formula; theory; result
orthorhombic perovskite NaMgF3 (001) on a trigonal SiO2 (10-10) substrate; r²SCAN+rVV10; shortest nearest-neighbor distance across the interface 1.63 Å
hcp Os (10-11) on an orthorhombic NiSi (001) substrate; r²SCAN+rVV10; "interface separation energy 4.52 J/m2; shortest nearest-neighbor distance across the interface 2.31 Å; Φ(Os) − Φ(NiSi) 0.842 eV"